Q: What does DLPNO-CCSD(T)/CBS//B3LYP-D4 plus ωB97M-V/SMD solvation give for Si(CH$_{3}$)$_{2}$(OH)–OSiH$_{3}$ + F⁻(aq) (Si–O cleavage, low-k OSG cluster model) (plus 3 explicit H2O, etchant conc. 1 M, proceeding associatively) (remark: this method missed its lab check)?
A: The Gibbs free energy of activation ΔG‡ at 25 °C for the greatest climb from the reactants or any previously reached minimum is 81.6 kJ mol⁻¹ and the log10 of the per-bond transition state theory rate in s⁻¹ at 25 °C in 1 M etchant is -1.5.

Q: What does r2SCAN meta-GGA give for an extra Co atom in amorphous hydrogenated SiC (SiC:H) containing 42% H (averaged over the lowest-energy site in each cell) (remark: not checked against measurements; the glass is a bond-switching model; charge or spin leaves the guest in some cells; inside a band)?
A: The double donor level (+/2+) above E$_{v}$ is -0.33 eV.

Q: What does harmonic transition-state theory on r2SCAN+rVV10//rev-vdW-DF2 give for the bond-breaking step that turns adsorbed CH$_{3}$CCH$_{2}$ into adsorbed CH$_{2}$CCH$_{2}$ plus hydrogen adatom on Ni/Si-terminated NiSi(111) (remark: the same calculation in rev-vdW-DF2 missed its lab check on barriers)?
A: The lg(k$_{fwd}$/s⁻¹) at 200 °C is -3.3, the lg(k$_{fwd}$/s⁻¹) at 300 °C is -0.4, the lg(k$_{fwd}$/s⁻¹) at 400 °C is 1.6 and the log₁₀(k_−1/s⁻¹), reverse step, per site with θ = 1 for each reacting adsorbate, T = 300 °C is 0.6.

Task: estimate the r2SCAN+rVV10 result for the band of the scissor of SiH2 bonded to two O (one mode per cell) at the reacting site after the step O-SiH3* + H2O → O-SiH2(OH)* + H2 (earlier: SiH3(NiPr2) binds at O-H and loses NiPr2 as HNiPr2) on α-cristobalite SiO$_{2}$(101) with a single-silanol density of 4.9 nm⁻² (in-plane cell area of 1.6 nm²) (remark: such values missed their lab check in r2SCAN+rVV10; the product may have lower forms).
Answer: harmonic vibrational frequency 977 cm^-1

Task: estimate the B3LYP-D4/C-PCM with no outer waters result for aqueous [Co(CH2N5)(H2O)5]⁺ (octahedral, quartet, ligand bound by 1 ring N; ligand, in any protonation state: 5-aminotetrazolate).
Answer: highest harmonic frequency 3829 cm^-1

Task: estimate the HSE06-D3(BJ)//r2SCAN+rVV10 result for the reaction Mn(NH3)* + NH3(g) → Mn(NH3)2* at a top Mn atom (originally bonded to 5 Cl) on MnCl$_{2}$(10-14) surface (surface area of 1.58 nm² per cell) (remark: not checked against measurements).
Answer: ΔE$_{uptake}$ of the ligand -0.72 eV

Task: estimate the scalar-relativistic CCSD(T) result for an isolated pair of neutral Mo and Re atoms (lowest electronic state found, head-on collision, by centre-of-mass energy) (remark: not checked against measurements; lacks spin-orbit coupling, which matters here).
Answer: minimum approach distance at an energy of 1 eV 1.672 angstrom, minimum approach distance at an energy of 3 eV 1.623 angstrom, minimum approach distance at an energy of 10 eV 1.514 angstrom, minimum approach distance at an energy of 30 eV 1.363 angstrom and minimum approach distance at an energy of 100 eV 1.151 angstrom

Q: What does rev-vdW-DF2 give for *Mo(NH$_{3}$)F$_{4}$ → *MoF$_{4}$ + *NH$_{3}$ on β-Mo$_{2}$N(001) (Mo/N-terminated) (remark: this method missed its lab check; the barrier may be too low, as DFT didn't follow the whole path)?
A: The reaction barrier measured from the adsorbed reactant is 0.97 eV.

Task: estimate the r2SCAN+rVV10 result for lanthanum and niobium co-doped tetragonal-phase ZrO$_{2}$ (P42/nmc), at 6.25% and 6.25% of cation sites, respectively (σ = 0, single SQS configuration, Zr$_{28}$La$_{2}$Nb$_{2}$O$_{64}$).
Answer: density ρ 6.123 g/cc and ω$_{eff}$ of the polar phonons 217 cm^-1

Task: estimate the ωB97M(2)//PBE0-D3(BJ) result for the gas-phase reaction Lu(OMe)3 → LuH(OMe)2 + HCHO (remark: not checked against measurements).
Answer: heat of reaction at 298 K (ΔH, negative if exothermic) 250.8 kJ mol⁻¹

Q: What does HSE06 on r2SCAN geometries give for an O atom (bonded to 1 In, 1 Ga and 1 Zn; 3.62 Å from the defect) at interstitial H (charge +1; as a hydroxyl; nearest metals Zn at 2.3 Å, Zn at 2.4 Å, Zn at 2.5 Å, Zn at 2.6 Å and In at 2.7 Å) in amorphous oxide with a metal composition of In:Ga:Zn = 1:1:4 (remark: such values missed their lab check; a learned potential made the glass)?
A: The C_Q (e²qQ/h) of ¹⁷O is 5.86 MHz.

Q: What does HSE06 on r2SCAN geometries give for an O atom (bonded to 2 In and 2 Zn; 3.50 Å from the defect) at an O vacancy holding one H (charge +1; as H on metal; the missing O was bonded to 2 In, 1 Ga and 1 Zn; nearest metals Ga at 1.8 Å, Zn at 2.0 Å, In at 2.5 Å, In at 3.1 Å and In at 3.7 Å) in InGaZnO$_{4}$ in a low-density amorphous state at 5.24 g/cm³ (remark: such values missed their lab check; a learned potential made the glass; the sign means little, as η is near 1)?
A: The C_Q (e²qQ/h) of ¹⁷O is 1.33 MHz.

Q: What does ωB97M-V//ωB97X-D3(BJ) give for gaseous Ru(allyl)2(CO) (name: bis(allyl)(carbonyl)ruthenium) (remark: not checked against measurements)?
A: The IE_v is 7.81 eV, the adiabatic ionisation potential (AIP) is 6.76 eV, the EA (vertical) is 0.35 eV, the electron affinity (adiabatic) is 0.80 eV and the vertical detachment energy (VDE) of the anion is 1.16 eV.

Q: What does r2SCAN ΔSCF on r2SCAN+rVV10 geometries give for a surface O atom (bonded to Ir, and to Si of the adsorbate; 0.9 Å above the adsorbate-free surface's top heavy atom) beside reacted SiH(NMe2)3 (rearranged) on (2×2)-O_fcc/Ir(111) at θ_O = 0.25 (θ = 0.98 nm⁻²) (remark: its lab check passed, but had no case like this; other products may be lower)?
A: The binding energy E$_{b}$ of the oxygen 1s level with respect to the Fermi energy after calibration to one experimental line is 530.19 eV.

Task: estimate the PBE0-D3(BJ)//ωB97X-D3(BJ) result for the gas-phase ion-pair formation e⁻ + InMe(OSiMe3) → InMe⁺ + OSiMe3⁻ + e⁻ (remark: not checked against measurements).
Answer: thermochemical onset at 0 K 7.16 eV

Task: estimate the rev-vdW-DF2 result for the reaction Si2Cl6* → 2 SiCl3* on Si-terminated C54-TiSi2(111) (remark: this method missed its lab check; only an estimate, as no saddle converged).
Answer: reaction barrier measured from the adsorbed reactant 0.82 eV and transition-state energy referenced to the vapor-phase reactant 0.33 eV

Q: What does scalar-relativistic PBE0 give for a pair of neutral S and Mo atoms in vacuum (zero of energy at infinitely separated atoms, lowest electronic state obtained) (remark: not checked against measurements)?
A: The interaction energy ΔE$_{int}$ at 0.5 Å is 1244.9 eV, the interaction energy ΔE$_{int}$ at 0.6 Å is 716.3 eV, the interaction energy ΔE$_{int}$ at 0.7 Å is 440.8 eV, the interaction energy ΔE$_{int}$ at 0.8 Å is 278.9 eV, the interaction energy ΔE$_{int}$ at 0.9 Å is 176.0 eV and the interaction energy ΔE$_{int}$ at 1 Å is 109.8 eV.

Q: What does PBEsol + transition-state theory with r2SCAN vibrations give for the Al vacancy on Al-terminated θ-CuAl2(211) (non-reconstructed surface, lowest-γ termination) (remark: the same calculation in r2SCAN missed its lab check on pure metals' adatoms; this ideal face wouldn't be stable in equilibrium)?
A: The log10 of the surface-defect hopping diffusivity in cm²/s at 300 °C, transverse to [-111] is -7.1, the log10 surface mass diffusivity δD [cm³/s], stoichiometric crystal, across [-111], 100 °C is -23.9, the log10 surface mass diffusivity δD [cm³/s], stoichiometric crystal, across [-111], 300 °C is -18.8 and the log10 surface mass diffusivity δD [cm³/s], stoichiometric crystal, across [-111], 400 °C is -17.4.

Q: What does LAK give for antiperovskite La$_{3}$AlN [Pm-3m] (structure optimized with r2SCAN) (remark: without dispersion, so weakly bound layers or chains may lie too far apart)?
A: The average Fermi velocity is 4.97 ×10⁵ m/s.

Task: estimate the r2SCAN meta-GGA result for a V_O filled by one H in amorphous In-Zn-O, In:Zn = 1:2 (Zn–H–In bridge in charge state -1, Zn–H 1.67 Å, H–In 2.04 Å, min. H···O separation 2.61 Å) (remark: a learned potential made the glass; this method's wavenumbers just missed their lab check).
Answer: highest hydrogen mode frequency, harmonic 1486 cm^-1 and Bader charge of H -0.51 e

Task: estimate the r2SCAN meta-GGA result for copper interstitial in amorphous SiOCN with 11% hydrogen (charge state +2, E$_{F}$ at midgap, averaged over the lowest-energy site of each cell) (remark: not checked against measurements; the glass is a bond-switching model).
Answer: E$_{sol}$ (ref. bulk Cu) 4.84 eV and incorporation energy relative to an isolated Cu atom 0.94 eV

Q: What does r2SCAN+rVV10 on r2SCAN geometries give for cleavage along a (111) plane doped with Mg at Cu sites in cubic Cu [Fm-3m] (1 Mg per 4 primitive in-plane unit cells (planar density 4.52 × 10¹⁴ cm⁻²), electrically neutral cell, fracture plane between layers initially 2.06 Å apart) (remark: the same calculation in r2SCAN missed its lab check)?
A: The segregation energy per Mg atom from the bulk to the relaxed fracture surface (negative for an embrittler) is -0.75 eV and the relaxed (W$_{sep}$ − W$_{sep}$,pure)/W$_{sep}$,pure is -14.6 %.

Q: What does RPBE give for Ni–Al vacancy pair in orthorhombic Ni$_{5}$Al$_{3}$ [Cmmm] (cell chosen so that a < b) (remark: the same calculation in r2SCAN missed its lab check on diffusion in compounds; a lower path may exist)?
A: The migration barrier along the a axis is 1.31 eV, the diffusion activation energy Q along the a axis, defect formation plus migration, stoichiometric composition at 300 °C is 3.58 eV, the migration barrier along the a axis relative to the lowest metastable state on the path is 1.20 eV, the migration energy along the b axis is 1.16 eV, the b-axis diffusion activation energy, E$_{f}$ + E$_{m}$, stoichiometric crystal at 300 °C is 3.43 eV and the diffusion barrier along [010] with the lowest metastable state along the pathway as the energy zero is 1.05 eV.

Q: What does DFT-LDA give for P42/nmc-phase Hf$_{0.5}$Zr$_{0.5}$O$_{2}$ with 3.12% Al and 3.12% Ga cation substitution, compensated by vacancies on 1.56% of the O sites (σ = 0, single SQS configuration, Hf$_{15}$Zr$_{15}$AlGaO$_{63}$) (remark: not checked against measurements; the cell is held, and may deform if free)?
A: The average ion-clamped dielectric constant ε$_{∞}$ is 5.30.

Q: What does LAK on r2SCAN geometries give for SiGe (F-43m) with Sb replacing 3.7% of the Si atoms (8.7×10²⁰ cm⁻³) (chemically ordered alloy, periodic neutral impurities, r2SCAN lattice of the undoped host, spin-orbit coupling neglected) (remark: not checked against measurements)?
A: The zone-folding-corrected Fermi velocity ratio v$_{F}$(doped)/v$_{F}$(undoped band) is 0.99, the Bloch character of the unfolded band at the Fermi energy is 98 %, the antimony admixture in the band at the Fermi energy is 5.3 % and the replaced-atom character of the undoped band at the Fermi surface is 1.7 %.

Q: What does r2SCAN+rVV10 give for MoO2Cl2 adsorbed on a full inhibitor layer of diethyl sulfide (bound by Et2S → C2H5S* + C2H5*; 2.6 per nm²), less one molecule per cell, on clean (110) surface of molybdenum (A = 1.54 nm² per cell) (remark: the reference layer relaxed to a lower form)?
A: The closest-contact distance r$_{min}$ from adsorbate Mo to surface Mo is 2.61 angstrom, the shortest O–Mo distance between the molecule and the surface (O in the molecule, Mo in the surface) is 2.02 angstrom, the z-position of the precursor Mo relative to the top heavy atom of the undisturbed layer is -1.7 angstrom and the Q$_{Bader}$(adsorbate) is -1.84 e.

Task: estimate the DFT-LDA result for a rocksalt-structured MgO/BeO superlattice with (001) interfaces ((m, n) = (1, 1) cation planes, stress σ = 0, SG P21, a$_{pc}$ ≤ b$_{pc}$) (remark: not checked against measurements; the rock-salt cell is probably only metastable).
Answer: lattice parameter a 4.176 angstrom, lattice constant b 4.181 angstrom, c 4.034 angstrom, formula unit volume V$_{fu}$ 17.60 Å3 and max. cell-angle deviation from 90° 2.0 degrees

Task: estimate the r2SCAN meta-GGA result for a Ga atom (neighbours O at 1.81, 1.84, 1.86 and 1.86 Å; nearest metal Zn at 3.12 Å; 4.67 Å from the defect) at an O vacancy (charge +1; the missing O was bonded to 2 Ga and 1 Zn; nearest metals Zn at 1.6 Å, Ga at 1.7 Å, Ga at 3.1 Å, Ga at 3.3 Å and Ga at 3.3 Å) in amorphous Ga-Zn oxide (Ga:Zn = 2:1) (remark: not checked against measurements; a learned potential made the glass; this method's Ga and In couplings were 30 to 70% too small in two measured radicals; the isotropic part lacks core polarization; this form is never the stable one in HSE06).
Answer: ⁶⁹Ga isotropic hyperfine coupling constant 48.5 MHz, gallium-69 principal hyperfine value of least magnitude 46.8 MHz, intermediate-magnitude principal component of the gallium-69 hyperfine interaction 47.2 MHz and gallium-69 principal hyperfine parameter A of largest magnitude 51.5 MHz

Q: What does B2GP-PLYP-D3(BJ)//ωB97X-D3(BJ) give for gaseous Cr(CO)4⁺ (sextet, cation of: tetracarbonylchromium) (remark: a ground state's spin is unsure)?
A: The ΔE$_{elec}$ (quartet − sextet) is 0.16 eV.

Task: estimate the ωB97M(2) with measured sublimation enthalpies and rev-vdW-DF2's formation energy of the solid result for the reaction MoCl$_{4}$(g) + 2 Si$_{2}$H$_{6}$(g) → MoSi$_{2}$(s) + 2 SiCl$_{2}$(g) + 6 H$_{2}$(g), per MoCl$_{4}$ consumed (remark: the same calculation in ωB97M-V missed its lab check).
Answer: enthalpy of reaction at 298 K -2.62 eV

Task: estimate the RPBE on r2SCAN+rVV10 geometries result for one Ti atom on free-standing pristine monolayer 1T-PtSe2 (remark: not checked against measurements; may not be converged).
Answer: through-sheet diffusion barrier from the deepest site 1.79 eV

Q: What does RPBE//rev-vdW-DF2 give for an adlayer of N(CH$_{3}$)$_{2}$ on the Si-terminated (111) surface of CoSi$_{2}$ (in-plane cell area 1.12 nm²) (remark: not checked against measurements)?
A: The mean energy of formation per adspecies at a surface density of 0.9 nm⁻², relative to CH$_{4}$(g), NH$_{3}$(g) and H$_{2}$(g) is 2.14 eV, the mean energy of formation per adspecies at a surface density of 1.8 nm⁻², relative to CH$_{4}$(g), NH$_{3}$(g) and H$_{2}$(g) is 2.20 eV, the mean energy of formation per adspecies at a surface density of 2.7 nm⁻², relative to CH$_{4}$(g), NH$_{3}$(g) and H$_{2}$(g) is 2.26 eV, the mean energy of formation per adspecies at a surface density of 3.6 nm⁻², relative to CH$_{4}$(g), NH$_{3}$(g) and H$_{2}$(g) is 2.39 eV, the mean energy of formation per adspecies at a surface density of 4.5 nm⁻², relative to CH$_{4}$(g), NH$_{3}$(g) and H$_{2}$(g) is 2.58 eV and the mean energy of formation per adspecies at a surface density of 5.4 nm⁻², relative to CH$_{4}$(g), NH$_{3}$(g) and H$_{2}$(g) is 2.88 eV.